At the r²SCAN ΔSCF on r²SCAN+rVV10 geometries level, a Mg atom (in C5H5Mg; bonded to 5 C, and to 3 O of the surface) of the adsorbed product of the step O-H* + MgCp2 → O-Mg(C5H5)* + CpH on hydroxylated m-HfO2(-111) surface with terminal OH, bridging OH and H2O coverages of 2.3, 2.3 and 2.3 nm⁻² (surface concentration Γ = 0.76 nm⁻²) (remark: its lab check passed, but had no case like this; its calibration, in a metal, may not carry over; the product may have lower forms) shows a Mg 2p3/2 BE (vs. E_vac of the adsorbate-free surface, one-point calibration to experiment) of 54.96 eV.
According to HISS, the oxygen–sulfur complex (O(i)–S(Si)) in silicon (Si) (total magnetization (μB): 0 for q = +2, 1 for q = +1) (remark: such values missed their lab check) has a vertical emission energy for radiative electron capture at charge state +2 of 0.54 eV, a vertical electron photoionization energy of the defect in charge state +1 of 1.11 eV, an Eem for hole capture at q = +1 (vertical, if radiative) of 0.31 eV and a vertical optical ionization energy, hole to the valence band, initial charge state +2 of 0.88 eV.
At the r²SCAN+rVV10 level, CF2 adsorbed on GaAs(100)-(2×2), ending in As dimers with one H each (coverage 0.78 per nm², intact) (remark: not checked against measurements; at best metastable, as a reacted form is lower in r2SCAN+rVV10; a bond of the surface opens) shows an E_ads (negative for stable adsorption) of -1.40 eV.
According to harmonic transition-state theory on rev-vdW-DF2, the reaction MoCpN* → Mo(Cp)* + N* on Mo(110) (remark: this method missed its lab check on barriers; an adsorbate's ring lies on the surface, and has nearly left its metal) has a log10 kb (s⁻¹ per site, unit coverages) at 300 °C of 7.3.
At the PBEsol with spin–orbit coupling + Landauer transport level, Mo at the Σ = 9 (221)[1-10] symmetric tilt grain boundary in fcc Ir (substitutional (Ir replaced), solute loading 4.51 atoms per nm²) (remark: the same calculation in r2SCAN missed its lab check on pure metals' clean boundaries; may not be converged) shows an increase in resistance-area product over the clean boundary of 0.218 fΩ m², a Sharvin-corrected specific resistance of 0.890 fΩ m², a mean electron reflection probability of 62.5 % and a ballistic Landauer conductance per unit area of 0.7024 ×10¹⁵ S/m².
According to r²SCAN ΔSCF, a hydroxyl's O at interstitial H (charge -1; with two electrons trapped on metals) in amorphous In-Zn oxide (In:Zn = 1:3) (remark: a learned potential made the glass; most sites may ionize in a larger cell; most sites include a lasting rearrangement of the glass; most sites are probably less stable than at charge +1) has an O 1s XPS BE shift variability between sites (1 SD, n = 29) of 0.43 eV.
According to r²SCAN, an In atom (bonded to 6 O at 2.03 to 2.41 Å) in a-In2O3 (defect-free, melt-quenched sample 6) (remark: such values missed their lab check, which had only other elements; a learned potential made the glass) has a ¹¹⁵In nuclear quadrupole coupling constant (C_Q) of 288 MHz and a quadrupolar asymmetry of 0.58.
At the r²SCAN+rVV10 level, the polar orthorhombic Pca21 phase of HfO2 with selenium on 1.56% of the anion sites (no external stress, supercell composition Hf32O63Se) (remark: not checked against measurements) shows a lattice parameter a of 5.253 Å, a b lattice parameter of 5.043 Å and a lattice constant c of 5.055 Å.
According to DD-RSH-CAM + a hydrogenic model with r²SCAN's band mass, copper incorporated on the antimony sublattice in BiSbTe3 (No. 10) (ordered alloy) (remark: an unsure finite-size correction; spin-orbit coupling matters here, and is left out; less sure for a partly filled d or f shell; this method missed its lab check) has a (0/−) level relative to the valence band maximum of 0.00 eV, a (0/−) level's depth below the conduction band minimum of 0.47 eV, a (−/2−) level relative to the valence band maximum of 0.00 eV and a (−/2−) level's depth below the conduction band minimum of 0.47 eV.
According to DD-PBE0 on r²SCAN geometries, one Ni interstitial in porous carbon-doped oxide (SiCOH) with a methyl-to-Si ratio of 2/3 (charge: +1, configurational average over supercells) (remark: not checked against measurements; the glass is a bond-switching model) has a ΔE‡ for 10 Å migration from the lowest-energy site of 1.05 eV.
At the LAK on r²SCAN geometries level, an O atom (bonded to 1 In and 4 Zn; 3.61 Å from the defect) at interstitial H (charge +1; as a hydroxyl; nearest metals Ga at 2.4 Å, Ga at 2.5 Å, Zn at 2.6 Å, Zn at 2.7 Å and Ga at 2.9 Å) in a-In–Ga–Zn–O with cation ratio In:Ga:Zn = 1:3:6 (remark: such values missed their lab check; a learned potential made the glass) shows an oxygen-17 quadrupolar coupling C_Q of 1.33 MHz.
According to HSE06, iron at an interstitial site in zinc-blende cadmium sulphide (No. 216) (remark: a lower state may be missing; this method missed its lab check on levels) has a ZPL position for hole capture by a center of charge +1 of 1.79 eV, a relaxation energy for hole capture in charge state +1 of 1.00 eV, an average phonon energy for hole capture in charge state +1 of 20 meV, a Huang–Rhys factor (lower bound) for hole capture in the +1 charge state of 49.5, a classical barrier ΔEb for non-radiative hole capture in the +1 charge state of 0.16 eV and a PL peak position for radiative hole capture by the +1 charge state of 0.79 eV.